{"formula": "zinc-blende Si0.5Ge0.5", "sg": "F-43m, #216", "expt.": "Si0.5Ge0.5 (alloy, amorphous): optical gap = 1.45 eV (film, hydrogenated a-Si,Ge:H, about 50 at.% Ge, glow discharge, Tauc plot)", "xc": "SCAN", "calculated electronic band gap [eV]": 0.78}
{"formula": "Sc6Ru5Sn (001) surface", "sg": "Immm, #71", "case": "t_film = 6.8 Å", "xc": "HSEsol", "calculated electronic band gap [eV]": 0.00}
{"formula": "Hf4MoPd (101) surface", "sg": "P4/mmm, #123", "case": "t_film = 9.4 Å", "xc": "HSE", "calculated electronic band gap [eV]": 0.00}
{"formula": "Cs2CeI6 (111) surface", "sg": "Fm-3m, #225", "case": "t_film = 20.3 Å", "xc": "HSE", "calculated electronic band gap [eV]": 1.89}
{"formula": "Hf4AlP (100) surface", "sg": "I422, #97", "case": "t_film = 16.3 Å", "xc": "GGA-PBEsol", "calculated electronic band gap [eV]": 0.00}
{"formula": "CaSc2Pd2 (100) surface", "sg": "P4/mbm, #127", "case": "t_film = 11.7 Å", "xc": "HSE", "calculated electronic band gap [eV]": 0.00}
{"formula": "BiSeBr", "sg": "P3m1", "case": "sheet, 4 layers", "expt.": "bulk BiSeBr (Pnma): optical gap = 1.54 eV (light polarised E perpendicular to c)", "xc": "sX-LDA", "calculated electronic band gap [eV]": 1.07}
{"formula": "LiO2Cl", "sg": "P42/ncm", "case": "sheet, 2 layers", "xc": "GW (G0W0 from PBEsol)", "remark": "doubtful", "calculated electronic band gap [eV]": 6.56}
{"formula": "Cu2SiSe3", "sg": "Imm2", "case": "(010) surface, 11.5 Å film", "xc": "HSE", "calculated electronic band gap [eV]": 0.67}
{"formula": "TaNbMoMn (110) surface", "sg": "F-43m, #216", "case": "t_film = 11.0 Å", "xc": "HSE", "calculated electronic band gap [eV]": 0.00}
{"formula": "Ta4Mo3 (11-20) surface", "sg": "R3m, #160", "case": "t_film = 11.3 Å", "xc": "HSE", "calculated electronic band gap [eV]": 0.00}
{"formula": "Zr6AlAs2", "sg": "P-62m, #189", "xc": "HISS", "calculated electronic band gap [eV]": 0.00}